The band of the bend of OH bonded to Si (mixed with the Si-O stretch of OH bonded to Si; motion of the slab's own bonds; the lower in wavenumber of 2 such; 2 modes per cell) at the reacting site after the step La-O-H* + HfCl4 → La-O-HfCl3* + HCl (earlier: LaCp3 binds at O-H and loses Cp as CpH, then H2O replaces the grafted group's Cp with OH, releasing CpH (twice)) on OH-terminated α-cristobalite SiO2(101) with 4.9 single Si-OH groups per nm² (cell covering 1.6 square nanometres) was studied in r2SCAN+rVV10 (remark: such values missed their lab check in r2SCAN+rVV10; the product may have lower forms; less sure, as it couples to atoms that were held), where its lowest harmonic normal-mode frequency within the band equals 851 cm⁻¹ and its harmonic vibrational frequency of the band's highest mode equals 884 cm⁻¹.